Relaxed structures from a DFT study of Ga on Si's site near the interface of SiO2 on the polar faces of Al0.25Ga0.75N

They can include metastable forms and reference structures, such as a clean host or a free molecule. Learned potentials proposed many of the starting structures, and made any amorphous part.

A periodic cell (Al20Ga60H6N75O73Si32, charge -1), relaxed in HSE06:
266
Lattice="11.4786 0 0 -0.4415 11.4701 0 0.8757 -0.6175 24.9292" pbc="T T T"
N 8.613 7.178 0.507
N 4.652 11.004 0.617
N 9.439 4.096 0.676
N 0.208 6.409 0.724
N 1.082 3.329 0.849
N 6.269 4.92 0.757
N 3.295 5.715 0.8
N 5.487 7.888 0.756
N 1.929 0.301 0.878
N 10.439 1.062 0.939
N 7.266 1.874 0.862
N 10.841 9.529 0.908
N 7.816 10.267 0.893
N 4.181 2.651 0.987
Ga 8.087 5.386 1.246
Ga 11.191 4.65 1.339
Ga 10.372 7.685 1.303
Ga 7.248 8.454 1.349
Ga 6.81 0.05 1.354
Ga 3.793 0.787 1.352
Ga 9.068 2.334 1.405
Al 5.045 6.185 1.426
Ga 4.197 9.241 1.353
Al 0.663 1.58 1.466
Ga 5.962 3.17 1.475
Ga 2.834 3.934 1.451
Ga 1.918 6.964 1.483
N 2.39 8.763 1.472
Al 1.103 10.013 1.504
Al 9.53 10.791 1.465
N 8.078 5.421 3.243
N 6.816 0.081 3.316
N 3.759 0.824 3.327
N 0.664 1.632 3.332
N 9.018 2.37 3.35
N 11.194 4.655 3.291
N 5.037 6.188 3.333
N 10.325 7.693 3.274
N 7.224 8.444 3.304
N 9.458 10.768 3.34
N 5.957 3.186 3.404
N 2.851 3.954 3.387
N 1.969 6.877 3.446
N 4.267 9.231 3.383
N 1.039 10.053 3.398
Al 2.429 8.741 3.643
Ga 10.364 1.092 3.937
Ga 9.425 4.173 3.926
Al 6.36 4.95 3.931
Ga 8.562 7.188 3.923
Al 5.492 7.954 3.937
Ga 10.779 9.485 3.95
Ga 7.68 10.251 3.931
Ga 1.979 0.341 3.959
Ga 7.252 1.853 3.967
Ga 4.172 2.624 3.953
Ga 1.063 3.417 3.957
Al 3.304 5.693 3.986
Ga 0.177 6.427 3.961
Ga 4.63 11.01 3.976
N 6.368 4.94 5.832
N 5.467 7.98 5.839
N 2.435 8.713 5.807
N 1.97 0.344 5.893
N 10.348 1.089 5.879
N 7.225 1.818 5.913
N 4.152 2.627 5.905
N 1.022 3.424 5.896
N 9.472 4.185 5.882
N 3.282 5.709 5.878
N 0.193 6.415 5.921
N 8.553 7.212 5.879
N 10.777 9.484 5.883
N 7.647 10.286 5.899
N 4.633 11.005 5.939
Al 1.964 6.972 6.399
Al 4.158 9.222 6.419
Ga 1.102 9.99 6.422
Al 6.798 0.068 6.501
Ga 3.735 0.827 6.507
Ga 0.636 1.609 6.496
Ga 9.011 2.374 6.462
Ga 5.931 3.163 6.497
Ga 2.809 3.924 6.478
Al 11.207 4.664 6.483
Ga 8.113 5.433 6.532
Ga 5.055 6.211 6.529
Ga 10.323 7.713 6.497
Ga 7.211 8.481 6.52
Ga 9.45 10.763 6.473
N 1.952 6.929 8.334
N 6.79 0.09 8.398
N 0.658 1.564 8.44
N 8.998 2.368 8.386
N 2.827 3.888 8.416
N 11.201 4.633 8.367
N 10.293 7.743 8.44
N 4.208 9.204 8.358
N 1.082 10.069 8.414
N 9.456 10.754 8.411
N 3.692 0.865 8.469
N 5.887 3.209 8.459
N 8.058 5.418 8.49
N 5.091 6.218 8.521
N 7.165 8.46 8.487
Ga 0.141 6.435 8.935
Ga 2.406 8.74 8.873
Al 1.958 0.337 9.024
Ga 10.323 1.087 8.983
Ga 7.231 1.892 9.026
Al 4.139 2.658 8.951
Ga 9.434 4.143 9.039
Ga 3.303 5.659 9.024
Ga 7.679 10.261 9.011
Ga 4.587 11.005 9.001
Ga 1.052 3.367 9.062
Ga 8.535 7.214 9.122
Al 5.446 7.985 9.145
Ga 10.801 9.515 9.065
Al 6.343 4.931 9.155
N 4.099 2.702 10.792
N 2.378 8.666 10.811
N 10.307 1.103 10.889
N 0.173 6.464 10.866
N 7.706 10.276 10.929
N 1.975 0.353 10.982
N 7.273 1.9 10.97
N 1.005 3.289 11.013
N 9.447 4.09 10.954
N 3.226 5.701 11.017
N 4.542 10.995 11.002
N 6.325 4.922 11.121
Al 1.898 6.934 11.121
N 8.551 7.222 11.062
N 5.361 8.061 11.14
N 10.837 9.556 11.072
Ga 3.776 0.949 11.38
Ga 6.799 0.102 11.505
Ga 11.213 4.661 11.542
Ga 1.187 10.006 11.534
Ga 9.449 10.812 11.521
Al 0.553 1.516 11.564
Al 9.031 2.353 11.56
Ga 5.843 3.071 11.585
Al 3.953 9.301 11.623
Ga 2.767 3.877 11.661
Ga 8.172 5.393 11.68
Ga 10.352 7.717 11.736
Ga 7.233 8.524 11.681
Ga 4.98 6.212 11.812
O 5.174 2.081 13.058
O 2.684 9.648 13.065
O 11.71 0.928 13.181
H 2.826 3.803 13.186
O 6.92 -0.093 13.273
O 9.319 2.131 13.254
O 11.365 5.173 13.273
H 10.563 7.847 13.254
O 8.678 5.266 13.406
O 7.54 8.906 13.447
O 4.947 6.153 13.655
O 9.067 11.045 13.761
Si 10.297 1.076 13.961
Si 7.489 10.399 14.021
Si 10.069 5.269 14.207
Si 5.252 2.364 14.647
Si 2.954 9.333 14.676
O 6.381 3.532 14.839
O 3.318 7.784 14.845
O 4.256 10.238 14.905
Si 4.152 6.405 15.031
O 3.756 2.747 15.135
O 10.176 4.037 15.242
O 10.058 6.585 15.193
O 3.005 5.266 15.262
O 5.712 1.118 15.549
O 10.648 1.487 15.486
O 6.859 10.447 15.522
O 1.179 3.261 15.679
O 1.704 9.629 15.663
Si 2.712 3.772 15.813
Si 5.354 11.007 15.801
Si 11.092 2.978 16.003
O 7.738 5.616 15.955
Si 7.135 4.104 16.148
Si 8.915 6.707 16.309
O 5.065 6.536 16.408
O 8.522 8.285 16.511
O 10.708 9.782 16.51
O 8.175 3.036 16.769
Si 0.753 9.439 16.976
O 5.975 4.256 17.273
Si 9.317 9.465 17.299
O 4.879 10.704 17.302
O 3.026 3.779 17.379
O 10.671 3.086 17.575
O 0.754 7.917 17.594
O 8.439 10.794 17.612
Si 5.587 5.747 17.76
O 9.447 6.251 17.77
Si 9.123 2.999 18.093
O 1.234 10.523 18.101
O 6.911 6.278 18.596
Si 3.052 4.643 18.72
Si 5.312 -0.241 18.819
O 1.74 5.6 18.759
O 4.356 5.612 18.794
O 9.778 8.986 18.779
O 8.959 1.622 18.895
Si 1.261 7.137 18.946
Si 8.387 0.125 18.955
O 4.387 1.079 18.999
Si 8.451 5.809 18.967
O 6.811 0.201 19.144
O 8.639 4.199 19.08
O 2.579 8.001 19.293
Si 1.524 -0.368 19.623
O 4.393 9.946 19.69
O 1.974 1.166 19.817
O 3.165 3.489 19.841
Si 3.414 1.898 20.022
O 11.617 7.057 20.137
Si 9.833 9.892 20.127
O 11.035 10.958 20.086
O 8.503 10.781 20.239
O 8.986 6.497 20.322
Si 3.152 9.118 20.294
O 1.983 10.191 20.608
Si 10.265 7.208 21.026
O 10 8.786 21.266
O 4.089 1.803 21.472
O 3.475 8.303 21.627
O 5.974 0.055 22.205
Si 5.124 1.336 22.615
O 10.287 6.616 22.563
O 5.834 8.62 22.925
O 1.406 7.303 23.065
Si 2.82 8.06 23.069
O 1.639 0.279 23.347
O 10.549 1.828 23.349
O 5.939 2.566 23.282
O 8.753 3.642 23.338
O 11.399 4.334 23.284
O 7.767 6 23.336
O 2.757 4.665 23.393
O 5.492 5.303 23.354
Ga 5.975 10.307 23.482
O 8.566 8.279 23.579
O 7.734 10.835 23.636
Ga 7.022 4.094 23.698
Ga 1.153 5.581 23.678
Si 9.135 6.771 23.695
Ga 6.28 7.12 23.715
O 10.32 10.196 23.675
O 4.144 0.657 23.78
Si 10.252 3.334 23.781
O 2.727 9.543 23.754
Ga 11.416 0.396 23.9
O 3.814 7.045 23.895
Si 4.013 5.409 24.003
Si 2.906 -0.344 24.053
Si 8.835 9.79 24.063
H 8.135 1.241 24.768
H 2.016 2.74 24.757
H 11.707 8.976 24.816
H 5.135 2.114 24.901

A periodic cell (Al20Ga60H6N75O73Si32, net moment 1 μB), relaxed in HSE06:
266
Lattice="11.4786 0 0 -0.4415 11.4701 0 0.8757 -0.6175 24.9292" pbc="T T T"
N 8.588 7.191 0.498
N 4.63 10.989 0.618
N 9.439 4.092 0.665
N 6.272 4.904 0.749
N 0.195 6.409 0.731
N 5.462 7.878 0.739
N 1.075 3.318 0.838
N 3.287 5.72 0.784
N 1.918 0.28 0.862
N 10.426 1.05 0.918
N 7.256 1.86 0.857
N 10.821 9.527 0.901
N 7.784 10.265 0.878
N 4.178 2.644 0.995
N 2.343 8.75 1.142
Ga 8.087 5.379 1.243
Ga 11.188 4.646 1.336
Ga 10.355 7.684 1.304
Ga 7.226 8.448 1.349
Ga 6.799 0.045 1.379
Ga 3.76 0.789 1.368
Ga 9.065 2.33 1.395
Ga 2.822 3.929 1.445
Al 5.04 6.162 1.43
Ga 4.125 9.206 1.356
Al 0.65 1.564 1.455
Ga 5.958 3.16 1.486
Ga 1.907 6.99 1.481
Al 1.101 9.979 1.492
Al 9.511 10.785 1.453
N 8.071 5.415 3.235
N 6.795 0.064 3.319
N 3.749 0.813 3.326
N 0.658 1.611 3.32
N 9.009 2.36 3.338
N 11.193 4.648 3.286
N 5.028 6.178 3.327
N 10.311 7.685 3.27
N 7.197 8.439 3.296
N 9.452 10.755 3.327
N 5.949 3.178 3.407
N 2.839 3.954 3.377
N 1.971 6.911 3.436
N 4.197 9.204 3.363
N 1.07 10.001 3.382
Ga 10.354 1.082 3.935
Ga 9.42 4.165 3.924
Al 6.355 4.942 3.936
Ga 8.546 7.182 3.924
Al 5.467 7.946 3.936
Al 2.41 8.725 3.863
Ga 10.777 9.474 3.942
Ga 7.674 10.24 3.938
Ga 1.969 0.318 3.955
Ga 7.243 1.845 3.973
Ga 4.161 2.621 3.957
Ga 1.054 3.401 3.955
Al 3.292 5.691 3.983
Ga 0.169 6.422 3.957
Ga 4.608 10.99 3.979
N 6.358 4.937 5.831
N 5.451 7.979 5.835
N 2.425 8.707 5.839
N 1.96 0.33 5.886
N 10.341 1.082 5.872
N 7.217 1.811 5.911
N 4.142 2.62 5.901
N 1.014 3.415 5.889
N 9.464 4.179 5.875
N 3.27 5.707 5.873
N 0.189 6.411 5.913
N 8.543 7.209 5.874
N 10.774 9.479 5.874
N 7.639 10.279 5.895
N 4.622 10.991 5.934
Al 1.951 6.95 6.431
Al 6.789 0.062 6.505
Ga 3.724 0.82 6.512
Ga 0.628 1.602 6.499
Ga 9.004 2.368 6.466
Ga 5.922 3.158 6.502
Ga 2.8 3.918 6.482
Al 11.199 4.657 6.483
Ga 8.105 5.427 6.535
Ga 5.045 6.206 6.536
Ga 10.314 7.709 6.5
Ga 7.201 8.475 6.525
Al 4.161 9.219 6.457
Ga 1.078 9.996 6.459
Ga 9.443 10.758 6.477
N 1.946 6.926 8.343
N 6.781 0.086 8.397
N 0.654 1.558 8.438
N 8.994 2.364 8.385
N 2.821 3.886 8.416
N 11.195 4.631 8.364
N 10.288 7.742 8.439
N 4.199 9.202 8.375
N 1.077 10.064 8.429
N 9.451 10.748 8.409
N 3.686 0.861 8.466
N 5.881 3.205 8.457
N 8.053 5.415 8.488
N 5.083 6.216 8.522
N 7.156 8.457 8.486
Ga 0.132 6.431 8.947
Ga 2.397 8.733 8.902
Al 1.955 0.337 9.04
Ga 10.318 1.081 8.991
Ga 7.226 1.889 9.029
Al 4.133 2.655 8.956
Ga 9.429 4.139 9.043
Ga 3.296 5.655 9.04
Ga 7.675 10.258 9.017
Ga 4.581 11.008 9.018
Ga 1.045 3.364 9.066
Ga 8.529 7.211 9.125
Ga 10.791 9.512 9.084
Al 6.338 4.929 9.158
Al 5.44 7.981 9.16
N 4.095 2.702 10.794
N 2.371 8.661 10.831
N 10.305 1.1 10.892
N 0.166 6.464 10.871
N 7.704 10.276 10.931
N 1.976 0.354 10.99
N 7.269 1.9 10.97
N 1 3.29 11.012
N 9.442 4.09 10.955
N 3.22 5.7 11.027
N 4.537 10.998 11.011
N 6.322 4.923 11.121
N 8.546 7.222 11.06
N 5.357 8.062 11.146
N 10.834 9.557 11.084
Al 1.889 6.929 11.151
Ga 3.777 0.955 11.405
Ga 6.798 0.102 11.508
Ga 11.207 4.66 11.549
Ga 9.444 10.813 11.544
Al 0.551 1.517 11.568
Al 9.028 2.352 11.563
Ga 5.84 3.073 11.585
Al 3.948 9.304 11.638
Ga 1.184 10.01 11.559
Ga 2.761 3.873 11.667
Ga 8.169 5.394 11.685
Ga 10.344 7.716 11.745
Ga 7.23 8.524 11.685
Ga 4.979 6.211 11.82
O 5.17 2.086 13.057
O 2.672 9.666 13.075
O 11.715 0.935 13.185
H 2.815 3.789 13.192
O 6.926 -0.093 13.274
O 9.319 2.134 13.256
O 11.372 5.183 13.274
H 10.555 7.845 13.262
O 8.686 5.284 13.408
O 7.551 8.906 13.447
O 4.954 6.161 13.659
O 9.077 11.046 13.744
Si 10.302 1.084 13.964
Si 7.5 10.399 14.017
Si 10.076 5.28 14.211
Si 5.257 2.38 14.646
Si 2.963 9.348 14.684
O 6.384 3.55 14.834
O 3.319 7.796 14.836
O 4.277 10.242 14.885
Si 4.153 6.416 15.031
O 3.763 2.76 15.141
O 10.176 4.038 15.234
O 10.073 6.589 15.205
O 3.004 5.279 15.252
O 5.728 1.132 15.537
O 10.648 1.491 15.489
O 6.879 10.456 15.52
O 1.181 3.266 15.668
O 1.735 9.65 15.696
Si 2.711 3.785 15.805
Si 5.372 11.021 15.779
Si 11.096 2.985 15.998
O 7.743 5.636 15.963
Si 7.138 4.123 16.145
Si 8.925 6.723 16.315
O 5.061 6.551 16.41
O 8.546 8.306 16.509
O 10.738 9.801 16.533
O 8.178 3.054 16.766
Si 0.78 9.458 17.004
O 5.976 4.271 17.27
Si 9.337 9.483 17.303
O 4.895 10.723 17.28
O 3.014 3.804 17.373
O 10.677 3.106 17.571
O 0.785 7.938 17.63
O 8.453 10.811 17.611
Si 5.586 5.759 17.76
O 9.447 6.278 17.785
Si 9.13 3.02 18.087
O 1.263 10.525 18.145
O 6.906 6.29 18.608
Si 3.045 4.661 18.715
Si 5.325 -0.214 18.788
O 1.73 5.612 18.783
O 4.351 5.625 18.794
O 9.788 9.007 18.788
Si 8.397 0.15 18.944
O 8.969 1.643 18.891
O 4.39 1.098 18.975
Si 8.448 5.821 18.972
Si 1.267 7.149 18.98
O 6.819 0.226 19.14
O 8.642 4.214 19.08
O 2.593 7.981 19.373
Si 1.552 -0.377 19.67
O 4.412 9.966 19.652
O 3.152 3.502 19.83
O 1.995 1.158 19.86
Si 3.424 1.918 20.002
Si 9.835 9.914 20.135
O 11.065 10.945 20.138
O 11.617 7.085 20.17
O 8.515 10.818 20.238
O 8.982 6.496 20.342
Si 3.205 9.135 20.301
O 2.026 10.183 20.652
Si 10.25 7.233 21.03
O 9.952 8.802 21.276
O 4.136 1.859 21.441
O 3.662 8.352 21.635
O 5.826 -0.038 22.221
Si 5.093 1.334 22.607
O 10.296 6.68 22.592
O 6.058 8.608 22.822
O 1.556 7.35 23.122
Si 2.964 8.096 23.072
O 1.612 0.134 23.31
O 10.643 1.854 23.324
O 6.023 2.464 23.284
O 8.783 3.611 23.315
O 11.397 4.392 23.285
O 5.52 5.155 23.347
O 7.766 5.971 23.314
O 2.753 4.713 23.373
O 8.45 8.274 23.566
Ga 5.894 10.4 23.593
O 7.667 10.809 23.598
Ga 7.058 4.004 23.697
Ga 1.16 5.626 23.693
Si 9.109 6.782 23.69
O 4.079 7.038 23.73
Ga 6.238 6.972 23.745
O 2.969 9.616 23.673
O 10.256 10.189 23.655
O 4.068 0.773 23.789
Si 10.288 3.343 23.768
Ga 11.41 0.37 23.881
Si 2.922 -0.342 24.037
Si 4.046 5.369 23.983
Si 8.781 9.783 24.052
H 2.005 2.727 24.746
H 8.115 1.236 24.765
H 11.702 8.966 24.808
H 5.131 2.087 24.909

A periodic cell (Al20Ga59H6N75O73Si33), relaxed in r2SCAN:
266
Lattice="11.4786 0 0 -0.4415 11.4701 0 0.8757 -0.6175 24.9292" pbc="T T T"
H 4.218 2.757 0.011
N 8.594 7.135 0.565
N 5.459 7.874 0.626
N 4.633 11.023 0.616
N 3.358 5.57 0.69
N 0.25 6.433 0.699
N 9.481 4.152 0.781
N 2.39 8.746 0.835
N 7.782 10.294 0.838
N 1.828 0.331 0.866
N 7.255 1.881 0.852
N 1.079 3.34 0.891
N 6.318 4.924 0.885
N 10.781 9.533 0.87
N 10.341 1.123 0.955
N 4.185 2.597 1.01
Ga 3.73 0.773 1.332
Ga 8.066 5.398 1.324
Ga 10.351 7.674 1.28
Ga 7.282 8.451 1.274
Ga 4.238 9.255 1.326
Ga 6.819 0.071 1.364
Ga 11.234 4.687 1.383
Al 5.077 6.127 1.379
Ga 1.998 6.881 1.365
Al 1.047 10.02 1.384
Al 9.483 10.826 1.434
Al 0.574 1.615 1.482
Ga 9.019 2.396 1.469
Ga 5.967 3.2 1.46
Ga 2.84 3.875 1.498
N 6.808 0.066 3.313
N 3.74 0.802 3.305
N 0.649 1.604 3.344
N 11.226 4.664 3.325
N 8.099 5.423 3.321
N 5.02 6.205 3.31
N 2.022 6.944 3.329
N 10.335 7.686 3.255
N 7.199 8.445 3.255
N 4.18 9.195 3.302
N 1.137 9.939 3.268
N 9.475 10.759 3.316
N 9.005 2.384 3.398
N 5.944 3.162 3.416
N 2.849 3.95 3.413
Ga 1.974 0.296 3.921
Al 6.354 4.944 3.901
Ga 0.207 6.446 3.935
Ga 8.559 7.197 3.92
Al 5.481 7.945 3.91
Al 2.437 8.712 3.922
Ga 10.805 9.468 3.901
Ga 7.687 10.235 3.919
Ga 10.345 1.086 3.955
Ga 7.234 1.853 3.991
Ga 4.176 2.605 3.961
Ga 1.067 3.394 3.984
Ga 9.44 4.189 3.968
Al 3.316 5.7 3.967
Ga 4.614 10.998 3.952
N 6.36 4.942 5.823
N 5.461 7.993 5.818
N 2.444 8.704 5.846
N 10.806 9.486 5.844
N 1.969 0.313 5.859
N 10.351 1.082 5.889
N 7.226 1.811 5.93
N 4.151 2.613 5.907
N 1.028 3.411 5.912
N 9.486 4.186 5.914
N 3.274 5.717 5.861
N 0.223 6.421 5.899
N 8.563 7.225 5.878
N 7.655 10.282 5.886
N 4.635 10.985 5.915
Al 6.803 0.062 6.503
Ga 3.734 0.813 6.504
Ga 0.644 1.593 6.503
Ga 9.015 2.372 6.479
Ga 5.933 3.164 6.503
Ga 2.818 3.92 6.484
Al 11.221 4.665 6.493
Ga 8.111 5.436 6.528
Ga 5.057 6.211 6.527
Al 1.968 6.947 6.456
Ga 10.338 7.715 6.489
Ga 7.218 8.481 6.522
Al 4.185 9.225 6.47
Ga 1.09 10 6.476
Ga 9.46 10.753 6.47
N 6.796 0.084 8.4
N 0.679 1.554 8.446
N 9.011 2.362 8.4
N 2.841 3.89 8.42
N 11.219 4.64 8.375
N 1.964 6.93 8.354
N 10.312 7.747 8.434
N 4.216 9.207 8.383
N 1.098 10.069 8.439
N 9.472 10.745 8.408
N 3.702 0.861 8.461
N 5.897 3.206 8.464
N 8.067 5.419 8.49
N 5.097 6.22 8.524
N 7.171 8.459 8.487
Ga 2.415 8.734 8.92
Ga 10.339 1.081 8.998
Ga 7.24 1.889 9.037
Al 4.15 2.652 8.961
Ga 9.447 4.144 9.043
Ga 0.15 6.438 8.965
Ga 7.693 10.259 9.02
Ga 4.596 11.017 9.033
Al 1.983 0.343 9.063
Ga 1.065 3.366 9.07
Ga 3.313 5.655 9.052
Ga 8.55 7.214 9.122
Ga 10.81 9.513 9.092
Al 6.354 4.929 9.157
Al 5.459 7.983 9.164
N 4.113 2.706 10.8
N 2.393 8.661 10.847
N 10.328 1.102 10.904
N 0.183 6.468 10.888
N 7.725 10.273 10.938
N 2.009 0.364 11.013
N 7.285 1.899 10.988
N 1.022 3.289 11.02
N 9.461 4.087 10.959
N 3.237 5.699 11.041
N 4.56 11.003 11.025
N 6.34 4.918 11.125
N 8.569 7.223 11.063
N 10.857 9.558 11.092
Al 1.908 6.931 11.182
N 5.376 8.061 11.153
Ga 6.821 0.098 11.522
Ga 3.818 0.971 11.483
Ga 9.466 10.812 11.546
Al 0.576 1.518 11.589
Al 9.047 2.352 11.578
Ga 5.852 3.067 11.595
Ga 11.226 4.657 11.55
Al 3.974 9.31 11.644
Ga 1.21 10.019 11.578
Ga 2.781 3.872 11.681
Ga 8.187 5.391 11.682
Ga 7.251 8.518 11.692
Ga 5.001 6.207 11.823
Ga 10.363 7.721 11.76
O 5.135 2.012 13.057
O 2.686 9.71 13.071
O 11.732 0.936 13.208
H 2.838 3.781 13.201
O 6.949 -0.093 13.292
O 9.328 2.125 13.275
O 11.401 5.159 13.285
H 10.57 7.855 13.271
O 8.701 5.259 13.406
O 7.565 8.89 13.459
O 4.986 6.127 13.661
O 9.097 11.032 13.778
Si 10.314 1.074 13.986
Si 7.517 10.386 14.035
Si 10.094 5.263 14.208
Si 5.253 2.323 14.654
Si 2.963 9.33 14.666
O 6.404 3.482 14.802
O 3.288 7.763 14.764
O 4.306 10.175 14.904
Si 4.159 6.407 15.015
O 3.772 2.736 15.163
O 10.181 4.034 15.25
O 10.084 6.591 15.181
O 3.024 5.261 15.268
O 10.653 1.481 15.516
O 6.891 10.429 15.539
O 5.708 1.081 15.569
O 1.191 3.257 15.682
O 1.726 9.646 15.659
Si 2.725 3.769 15.826
Si 5.378 10.967 15.812
O 7.752 5.614 15.925
Si 11.104 2.979 16.014
Si 7.144 4.099 16.11
Si 8.927 6.713 16.285
O 5.068 6.591 16.388
O 8.521 8.29 16.49
O 10.72 9.762 16.515
O 8.173 3.037 16.771
Si 0.777 9.466 16.974
O 5.96 4.28 17.211
Si 9.313 9.466 17.291
O 4.898 10.646 17.316
O 3.019 3.792 17.4
O 10.682 3.104 17.587
O 0.871 7.974 17.645
O 8.44 10.808 17.606
Si 5.608 5.777 17.72
O 9.476 6.262 17.745
Si 9.13 3.013 18.092
O 1.24 10.586 18.071
O 6.936 6.3 18.554
Si 3.085 4.685 18.724
Si 5.299 -0.184 18.788
O 4.392 5.647 18.776
O 1.789 5.656 18.79
O 9.757 8.979 18.777
Si 8.378 0.147 18.943
O 4.344 1.13 18.86
O 8.974 1.637 18.906
Si 8.473 5.836 18.942
Si 1.321 7.19 19.011
O 6.794 0.277 19.129
O 8.65 4.222 19.078
O 2.625 8.025 19.502
Si 1.47 -0.295 19.575
O 1.918 1.248 19.727
O 4.382 10.083 19.779
Si 3.384 1.927 19.914
O 3.216 3.535 19.856
O 11.42 -0.462 20.029
O 11.623 7.102 20.131
Si 9.805 9.903 20.119
O 8.455 10.774 20.231
O 8.984 6.526 20.309
Si 3.14 9.258 20.394
O 1.923 10.303 20.605
Si 10.277 7.229 21.029
O 4.067 1.664 21.347
O 10.007 8.814 21.273
O 3.504 8.657 21.85
Ga 7.502 4.269 22.394
O 10.348 6.536 22.498
O 6.135 0.697 22.813
Si 4.806 1.599 22.751
O 1.417 7.299 22.988
Si 2.557 8.393 23.124
O 2.847 4.753 23.229
O 7.562 6.315 23.231
O 5.99 8.614 23.158
O 5.199 5.931 23.322
O 10.053 2.067 23.442
O 4.9 3.152 23.412
O 11.76 4.125 23.399
O 7.781 10.704 23.439
O 1.376 0.848 23.532
O 9.195 4.658 23.57
O 1.935 9.826 23.562
O 10.328 10.368 23.642
Ga 5.997 10.46 23.572
O 3.885 0.668 23.72
Ga 1.3 5.596 23.658
Si 9.169 6.509 23.676
O 8.921 8.174 23.665
Si 4.296 4.682 23.832
Si 6.221 7.153 23.754
Ga 11.097 0.651 23.91
Si 10.369 3.573 23.929
Si 2.532 -0.111 24.046
Si 8.899 9.722 23.985
O 3.614 7.975 24.336
H 8.159 1.288 24.757
H 1.958 2.728 24.795
H 11.616 8.995 24.777
